Simulation summary

According to r2SCAN, La<sub>2</sub>Ir<sub>4</sub>CuGa<sub>3</sub> (P-4m2) has an interband ε2 (0.5 eV) of 54, an interband ε2 (0.75 eV) of 35, an interband ε2 (1 eV) of 28, an interband ε2 (1.25 eV) of 28, an interband ε2 (1.5 eV) of 26 and an interband ε2 (2 eV) of 25. At the r2SCAN level, Fe<sub>2</sub>NiAl (Immm) shows an interband ε2 (0.5 eV) of 42, an interband ε2 (0.75 eV) of 34, an interband ε2 (1 eV) of 32, an interband ε2 (1.25 eV) of 22, an interband ε2 (1.5 eV) of 18 and an interband ε2 (2 eV) of 13. According to r2SCAN, Pd<sub>4</sub>Cu<sub>2</sub>Ag<sub>3</sub> (C2/m) has an interband ε2 (0.5 eV) of 16, an interband ε2 (0.75 eV) of 23, an interband ε2 (1 eV) of 35, an interband ε2 (1.25 eV) of 29, an interband ε2 (1.5 eV) of 22 and an interband ε2 (2 eV) of 15. According to r2SCAN, Sr<sub>6</sub>Pd<sub>2</sub>Zn (P-31m) has an interband ε2 (0.5 eV) of 65, an interband ε2 (0.75 eV) of 44, an interband ε2 (1 eV) of 31, an interband ε2 (1.25 eV) of 19, an interband ε2 (1.5 eV) of 17 and an interband ε2 (2 eV) of 7.2. At the r2SCAN level, Ca<sub>3</sub>Ir (Pnma) shows an interband ε2 (0.5 eV) of 44, an interband ε2 (0.75 eV) of 30, an interband ε2 (1 eV) of 26, an interband ε2 (1.25 eV) of 22, an interband ε2 (1.5 eV) of 17 and an interband ε2 (2 eV) of 13. At the r2SCAN level, Y3Sc4S8 (C2/m) shows an interband ε2 (0.5 eV) of 13, an interband ε2 (0.75 eV) of 9.0, an interband ε2 (1 eV) of 3.8, an interband ε2 (1.25 eV) of 2.1, an interband ε2 (1.5 eV) of 1.6 and an interband ε2 (2 eV) of 1.3. According to r2SCAN, La<sub>3</sub>IrIn<sub>3</sub>Sn<sub>2</sub> (P-62m) has an interband ε2 (0.5 eV) of 9.5, an interband ε2 (0.75 eV) of 8.4, an interband ε2 (1 eV) of 17, an interband ε2 (1.25 eV) of 27, an interband ε2 (1.5 eV) of 33 and an interband ε2 (2 eV) of 20. According to r2SCAN, La<sub>3</sub>Co<sub>2</sub>Sn<sub>7</sub> (Cmmm) has an interband ε2 (3 eV) of 16 and an interband ε2 (5 eV) of 9.1. According to r2SCAN, Pd<sub>5</sub>Se<sub>2</sub> (C2/c) has an interband ε2 (3 eV) of 12 and an interband ε2 (5 eV) of 5.3. At the r2SCAN level, Ca<sub>2</sub>Pd<sub>5</sub>Al<sub>2</sub>Sn (P4/mbm) shows an interband ε2 (0.5 eV) of 64, an interband ε2 (0.75 eV) of 55, an interband ε2 (1 eV) of 37, an interband ε2 (1.25 eV) of 26, an interband ε2 (1.5 eV) of 20 and an interband ε2 (2 eV) of 12. According to r2SCAN, L12 CrPt<sub>3</sub> (Pm-3m) has an interband ε2 (3 eV) of 17 and an interband ε2 (5 eV) of 6.4. According to r2SCAN, Ni<sub>2</sub>MnAl (I4/mmm) has an interband ε2 (0.5 eV) of 8.1, an interband ε2 (0.75 eV) of 8.6, an interband ε2 (1 eV) of 7.2, an interband ε2 (1.25 eV) of 6.0, an interband ε2 (1.5 eV) of 8.1 and an interband ε2 (2 eV) of 12. According to r2SCAN, Ba3Au2Si4 (C2/m) has an interband ε2 (3 eV) of 11 and an interband ε2 (5 eV) of 7.6. At the r2SCAN level, TaPt<sub>4</sub>Be<sub>3</sub> (P4/mmm) shows an interband ε2 (3 eV) of 14 and an interband ε2 (5 eV) of 8.5. According to r2SCAN, MgPd<sub>6</sub>Te<sub>2</sub> (P-62m) has an interband ε2 (0.5 eV) of 72, an interband ε2 (0.75 eV) of 60, an interband ε2 (1 eV) of 29, an interband ε2 (1.25 eV) of 22, an interband ε2 (1.5 eV) of 17 and an interband ε2 (2 eV) of 24. According to r2SCAN, BaSrMg<sub>2</sub> (Fm-3m) has an interband ε2 (0.5 eV) of 70, an interband ε2 (0.75 eV) of 29, an interband ε2 (1 eV) of 12, an interband ε2 (1.25 eV) of 11, an interband ε2 (1.5 eV) of 11 and an interband ε2 (2 eV) of 13.